Q: What does PBEsol0 give for LiFeF6 [R-3, rhombohedral] (applied [0001]–[11-20] shear of +5.4%) (remark: without LO-TO splitting)?
A: The highest zone-center phonon is 705 cm-1.

Task: estimate the r2SCAN meta-GGA result for Y2Se2Te [Immm, orthorhombic] (remark: without LO-TO splitting).
Answer: highest zone-center phonon 198 cm-1

Task: estimate the PET-OMat-S (machine-learned potential) result for Sc3Ru2Al [P4/mmm, tetragonal] (remark: without LO-TO splitting).
Answer: highest zone-center phonon 306 cm-1

Q: What does r2SCAN meta-GGA give for SnPbGe3Si3 [Pm, monoclinic] (remark: without LO-TO splitting)?
A: The highest zone-center phonon is 363 cm-1.

Task: estimate the r2SCAN meta-GGA result for NbMo2 [Fmmm, orthorhombic] (remark: without LO-TO splitting).
Answer: highest zone-center phonon 237 cm-1

Task: estimate the PET-OMAD-S (machine-learned potential) result for Cd3PBr2Cl [Pm, monoclinic] (remark: without LO-TO splitting).
Answer: highest zone-center phonon 354 cm-1

Task: estimate the r2SCAN meta-GGA result for BaSrMg2 [P4/mmm, tetragonal] (remark: without LO-TO splitting).
Answer: highest zone-center phonon 163 cm-1

Q: What does DFT (PBEsol) give for Fe3Co4Ge [P4/mmm] (at 4 GPa) (remark: without LO-TO splitting)?
A: The highest zone-center phonon is 314 cm-1.